1. MgCu4S5 (space group R3m): DFT-PBE heat of formation -0.38 eV/atom